Simulation summary

Task: estimate the mBEEF result for a neutral S vacancy (site 4 of 10) in Ta$_3$NbMoS$_{10}$ in R3m, no. 160 (calculated in a cell of 45 atoms).
Answer: density of electronic states g(E) within roughly 0.4 eV on either side of the Fermi level 0.484 states/eV per atom

Task: estimate the MS-PBEl result for TaNb3Co8 in P3m1.
Answer: density of electronic states g(E) within roughly 0.4 eV on either side of the Fermi level 1.342 states/eV per atom, spin polarization ratio near the Fermi energy -11.40 % and highest spin magnetic moment among all atomic sites 1.556 μ_B